Hf₆Co₁₆Ge₇ (space group Fm3̄m, No. 225) / r2SCAN+rVV10 / volume 13.0 Å³ per atom